Computed values

At the r²SCAN+rVV10 on rescaled rev-vdW-DF2 geometries level, In substituting for one Si atom in the top layer of Si/Ti-terminated Ti₅Si₃(0001) (indium relaxes away from the ideal site) (remark: the same calculation in rev-vdW-DF2 missed its lab check on pure metals; the slab may have a lower magnetic state) shows a substitution energy of In for Si (In referenced to gas-phase InH₃ minus 3/2 H₂, Si to solid Si) of -0.90 eV.

According to DD-PBE0 on HSE06 geometries, the S_O-Sn_Si associate in alpha-quartz SiO₂ (charge -1, spin 1/2, about C1 symmetry, nucleus: Si with 4 O at 1.57 to 1.63 Å, 3.37 Å from the atom with the most spin) has a spin density integrated over the atom's Voronoi cell of 0.001 electrons.